Ruddlesden-Popper phase Sr4Zr3O10, epitaxial (001) film at +2% misfit strain, P21/c symmetry, axes referred to the undistorted Ruddlesden-Popper cell, a ≤ b / LDA (remark: the same calculation in PBEsol on the r2SCAN+rVV10 structure missed its lab check; the Ruddlesden-Popper cell can't hold tilts that may lower it) / electronic contribution to the permittivity along a: 4.45 / ε∞ along b: 4.45 / electronic (ion-clamped) permittivity along c: 4.40